DFT results

BaSr4SnS6 (space group C2/m)
functional: SOGGA
cell volume per atom: 26.9 Å^3/atom

La-Cu-Al compound LaCu$_4$Al$_8$ (space group Immm), neutral La-on-Al antisite (LaAl) (site 2 of 4), 26-atom cell
functional: GGA-PBEsol
electronic density of states near the Fermi level (within about 0.4 eV): 0.366 states/eV per atom

hafnium germanide Hf$_3$Ge$_2$ (space group P4/mbm), substitutional Fe impurity at the Ge site (FeGe), 1 in 12
functional: GGA-PBEsol
electronic density of states near the Fermi level (within about 0.4 eV): 0.708 states/eV per atom

P1 S1 U1(1 0 0) surface (space group P4/nmm), 11.1 Å film
functional: r²SCAN
remark: doubtful: it includes the strain energy of another functional's geometry
surface formation energy: 1.09 J/m^2